Calculated properties

- monoclinic O$_2$Zr in P2$_1$/c, monoclinic, nearest-neighbor Ga$_{Zr}$–C$_{O}$ pair, charge +2, spin 1/2, on the O site with 3 Zr at a mean 2.09 Å, about C1 symmetry, nucleus: Zr with 7 O at 2.05 to 2.28 Å, 3.11 Å from the atom with the most spin: HSE06 (remark: the isotropic part lacks core polarization) axial ⁹¹Zr hyperfine coupling b (A∥ = a + 2b) -1.59 MHz
- HfO$_4$Zr in Pc, monoclinic, nearest-neighbor Ti$_{Hf}$–C$_{O}$ pair, polar orthorhombic phase, Hf and Zr in alternate (001) planes, charge +1, spin 1/2, on the O site with 2 Hf and 1 Zr at a mean 2.11 Å, about C1 symmetry, nucleus: Zr with 6 O at 2.03 to 2.28 Å and 1 C at 2.59 Å, 2.59 Å from the atom with the most spin: HSE06 (remark: hardly checked against measurements for such a metal; this charge is never the stable one; the isotropic part lacks core polarization) axial ⁹¹Zr hyperfine coupling b (A∥ = a + 2b) -9.60 MHz